First-principles data

Task: estimate the PET-OMAD-S (machine-learned potential) result for wurtzite zinc(II) oxide [P63mc] (+1.6% isotropic strain within the (11-20) plane).
Answer: strain energy 3.341 meV/atom and ⟨σ_∥⟩ (tension positive) 2.898 GPa

Task: estimate the DFT-r2SCAN result for AlGaN2 [R3m] (+2% isotropic strain within the (10-10) plane).
Answer: strain energy 11.21 meV/atom and ⟨σ_∥⟩ (tension positive) 8.056 GPa

Q: What does N12 give for Ga2BN2P [Imm2] (+1% strain applied along the [001] axis)?
A: The strain energy is 0.839 meV/atom and the uniaxial stress σ (positive in tension) is 2.461 GPa.

Task: estimate the DFT-r2SCAN result for Zn3CdO4 [P-4m2] (+1% strain applied along the [001] axis).
Answer: strain energy 0.199 meV/atom and uniaxial stress σ (positive in tension) 0.509 GPa